Ru (0001), bare, reaction Ru(tmm)(CO)3 → C7H5O3Ru* + H* (by C-H scission; Ru(tmm)(CO)3 = tricarbonyl(trimethylenemethane)ruthenium) at a full inhibitor layer of 2,2,6,6-tetramethyl-3,5-heptanedione (enol) (bound by Hthd → C11H19O2* + ½ H2; 1.9 per nm²), slab cell with a surface area of 1.57 nm²; r2SCAN+rVV10 (remark: not checked against measurements; the inhibitors move aside, over an unknown barrier); reaction energy to the adsorbed products, relative to the separated reactants: 1.02 eV